DFT results

LaNiAs (P6_3/mmc); HSE06 hybrid DFT; computed band gap 0.00 eV